DFT results

1. ordered Ta<sub>0.5</sub>Nb<sub>0.5</sub>O<sub>2</sub> (space group P2<sub>1</sub>/c, #14): TPSS (remark: doubtful: it includes the strain energy of another functional's geometry) heat of formation -2.49 eV/atom
2. Hf<sub>2</sub>AgIn (space group P4mm, #99): r2SCAN+SOC (remark: doubtful: it includes the strain energy of another functional's geometry) heat of formation -0.11 eV/atom
3. TaMo3N4 (space group P-3m1): PET-OMat-S (machine-learned potential) heat of formation -0.60 eV/atom
4. BAlAsSb (space group R3m, #160): PET-OMAD-S (machine-learned potential) heat of formation 0.33 eV/atom